Computed values

Formula	Symmetry	Case	Theory	Remark	Result
ZnGaAlS4	I-4	-	DFT-r2SCAN	-	energy above hull (E_hull) 3 meV/atom; cohesive energy of the solid 3.86 eV atom⁻¹; density ρ 3.29 g/cm³
orthorhombic CuCrHfS4	#74	-	DFT-r2SCAN	-	average Cu vibrational frequency ω_av 129 cm-1; average Cr vibrational frequency ω_av 217 cm-1; average Hf vibrational frequency ω_av 105 cm-1; average S vibrational frequency ω_av 273 cm-1
orthorhombic CaMo2O4	#59	evaluated at temperature T = 300 K	r2SCAN+U	-	100 × F_cubic/F_harmonic at classical thermal displacements 16; percentage contribution of four-phonon processes to the scattering of heat-carrying phonons 8; percent of lattice heat conduction due to interband phonon tunneling 4
Y3Sc2Ga3O12	Ia-3d	-	DFT-r2SCAN	-	mean on-site force constant Φ_ii of Y 196 N/m; mean on-site force constant Φ_ii of Sc 278 N/m; mean on-site force constant Φ_ii of Ga 373 N/m; mean on-site force constant Φ_ii of O 213 N/m
tetragonal LaYCu2O2Te2	#99	-	DFT-r2SCAN	-	powder SHG coefficient 5.75 pm/V; max. d_SHG (all polarizations parallel) 6.25 pm/V; Miller's ratio 0.016 pm/V
tetragonal AgAlGeS4	#82	-	DFT-r2SCAN	-	c_v at 298 K 0.456 J/g·K
tetragonal Na2SrP4O12	#125	-	DFT-r2SCAN	-	highest infrared-active longitudinal optical mode frequency 1349 cm-1
orthorhombic calcium scandate (CaSc2O4)	#63	evaluated at temperature T = 600 K	DFT-r2SCAN	-	phonon thermal conductivity in the a direction inside one 100 nm grain 5.8 W m-1 K-1; intragranular κ_lat along the b axis (grain size 100 nm) 4.1 W m-1 K-1; c-axis lattice thermal conductivity of a single 100 nm grain 3.4 W m-1 K-1
rhombohedral Bi2Se3	R-3m	electrons	PBEsol on HSE06 bands+SOC	The mobility isn't shown to be converged with the carriers' mesh of wavevectors	300 K effective density of states of the band 0.19 ×10¹⁹ per cm³; modelled thermoelectric power at 1 × 10¹⁸ carriers/cm³ and 300 K -270 μV/K; modeled maximum power factor at 300 K 14 μW/(cm K²); ion-clamped dielectric constant 18.1; static dielectric constant 52.7; high-energy cut-off of the phonon spectrum 22 meV
orthorhombic palladium phosphide sulfide (PdPS)	#60	-	r2SCAN+rVV10	-	distance between the nearest phosphorus and sulfur atoms 2.12 Å; distance between the nearest palladium and phosphorus atoms 2.29 Å
cubic LaCo3Cr4O12	#204	evaluated at temperature T = 600 K	r2SCAN+U	-	frequency at 50% cumulative lattice thermal conductivity 80 cm-1; frequency at 90% cumulative lattice thermal conductivity 265 cm-1
monoclinic CuSi2P3	#9	-	HSE06+SOC	-	Seebeck coefficient at zero doping and 600 K with 1/τ(E) ∝ DOS(E) -500 μV/K; Seebeck coefficient at zero doping and 900 K with 1/τ(E) ∝ DOS(E) -281 μV/K